Calculated properties

HSE06 predicts that K2LiSb [No. 160] has a heat of formation of -0.50 eV per atom.
r2SCAN+D3(BJ) gives WMoS3Se [No. 156] (+3.6% [0001] uniaxial strain) an avg. transverse strain εT of -0.095 %.
HSE03+SOC predicts that NbRuNiAl [No. 119] (at 6 gigapascals) has a computed electronic band gap of 0.00 eV.
HSE06 gives CsRbSe [No. 216] a Poisson's ratio from the Hill-averaged bulk and shear moduli of 0.322, a longitudinal sound velocity vl (polycrystalline) of 2.489 km s⁻¹, a transverse acoustic velocity vT in polycrystalline form of 1.277 km s⁻¹ and a θD from the mean sound velocity of 117.8 K.
r²SCAN gives CoNi2Zn3 [P4/mmm] a heat of formation of -0.12 eV per atom.
PBEsol gives NaTl3Br4 [No. 65] (under uniaxial strain of +3% in the [010] direction, other dimensions fixed) a frequency of the lowest Γ-point optical mode (negative values denote imaginary frequencies) of 21.99 cm^-1, an average electronic part of the relative permittivity of 4.636 and a long-wavelength index of refraction (isotropic average) of 2.153.
PBEsol gives NaInTe2 [No. 5] a computed direct band gap of 0.636 eV.
PBEsol predicts that NbRuCo2 [No. 123] (constrained to the VRuCo2 lattice) has an average DOS within approximately ±0.2 eV of the Fermi level of 0.897 states/eV per atom, a mean magnitude of the group velocity on the Fermi surface of 3.732 10⁵ m/s and a maximum atom-resolved spin moment of 0.000 Bohr magnetons.
PET-MAD-S 1.6 (machine-learned potential) gives Cd4ZnSTe4 [R3m] (-1.5% biaxial strain in the (11-20) plane) (remark: without LO-TO splitting) a top zone-centre optical mode of 274 cm^-1.
PBEsol predicts that Sr5CaGe2O2 [No. 139] (remark: doubtful: the cell and its end members may not have kept one structure) has a ΔE_mix vs. Pm-3m Ca3GeO and Pm-3m Sr3GeO of 10.26 meV per atom.
PET-OMat-S (machine-learned potential) gives CaAu4Sb [F-43m] a longitudinal sound velocity vl (polycrystalline) of 3.121 km s⁻¹, a transverse acoustic velocity vT in polycrystalline form of 1.326 km s⁻¹ and a θD from the mean sound velocity of 160.8 K.
HSE06 predicts that SrYScTe4 [No. 10] (+2.4% (001) biaxial strain) has a computed electronic band gap of 1.42 eV.